Calculated properties

| Crystal | Symmetry | Case | Theory | Remark | Surface energy γ [J/m^2] |
|---|---|---|---|---|---|
| (101̄0) La₃In₂Ga surface | P3̄m1 | 4.7-Å-thick slab | HSE06 | doubtful: it includes the strain energy of another functional's geometry | 0.90 |
| (100) CoTi₂Si₂ surface | P4/mbm | 8.8-Å-thick slab | r2SCAN | - | 2.42 |
| Rh2B | Pnma | (010) surface, 3.8 Å film | WC | doubtful: it includes the strain energy of another functional's geometry | 2.11 |
| (100) Ca₂PtAu surface | P2₁/m | 10.8-Å-thick slab | HSE06 | doubtful: it includes the strain energy of another functional's geometry | 0.56 |